Task: estimate the r²SCAN result for Co1 Mn1 [Imma, No. 74].
Answer: volume 12.4 A^3/atom